DFT results

near-interfacial O_i defect in an a-HfO2/a-InGaZnO4 stack, 3.2 Å into the amorphous HfO2 from interface 2, bonded to 1 Hf + 1 O at charge +2, bonded to 1 Ga + 2 In + 1 Zn at charge -2 by HSE06 (remark: one site in one model; the defect moves or rebonds away from this site; not converged with the cell's size; its depth differs with its charge; this method missed its lab check) => transition level above valence band of amorphous InGaZnO4 (+2/0) 1.06 eV, transition level below conduction band of amorphous InGaZnO4 (+2/0) 1.57 eV, transition level above valence band of amorphous HfO2 (+2/0) 0.55 eV, transition level below conduction band of amorphous HfO2 (+2/0) 5.00 eV, transition level above valence band of amorphous InGaZnO4 (0/-2) 1.81 eV, transition level below conduction band of amorphous InGaZnO4 (0/-2) 0.81 eV
C substituting for O near the a-SiO2/a-InGaZnO4 interface, a-SiO2 side of interface 1, d = 1.2 Å by HSE06 (remark: one site in one model; includes a wider rearrangement of the stack; an unsure charge correction; this method missed its lab check) => transition level above valence band of amorphous InGaZnO4 (+4/+2) 2.47 eV
interstitial F near the interface of amorphous Al2O3 on amorphous InGaZnO4, 0.2 Å into the amorphous Al2O3 from interface 1, bonded to 2 Al at charge +1, bonded to 3 Al at charge -1 by r2SCAN (remark: one site in one model; one charge is only metastable; the glass itself may hold the carrier; includes a wider rearrangement of the stack; involves a charge at which the stack's own anions bond to each other; the defect moves or rebonds away from this site; the same calculation in HSE06 missed its lab check) => transition level above valence band of amorphous InGaZnO4 (+1/0) 0.22 eV, transition level above valence band of amorphous InGaZnO4 (+1/-1) 0.15 eV